Calculated properties

When an In atom (bonded to 6 O; 2.71 Å from the defect) at an O vacancy holding two H (charge +2; as one H on metal and a hydroxyl; the missing O was bonded to 1 In, 1 Ga and 1 Zn; nearest metals Ga at 1.8 Å, In at 2.1 Å, Zn at 2.6 Å, Ga at 3.1 Å and Zn at 3.8 Å) in low-density amorphous InGaZnO4 (4.75 g/cm³) is calculated with LAK on r2SCAN geometries (remark: such values missed their lab check, which had only other elements; a learned potential made the glass), the C_Q (e²qQ/h) of ¹¹⁵In is -229 MHz. When an In atom (bonded to 5 O at 2.06 to 2.19 Å) in amorphous indium-gallium oxide (3:1 In:Ga) (sample 2, generated by quenching, no defect introduced) is calculated with HSE06 on r2SCAN geometries (remark: such values missed their lab check, which had only other elements; a learned potential made the glass), the C_Q (e²qQ/h) of ¹¹⁵In is 206 MHz.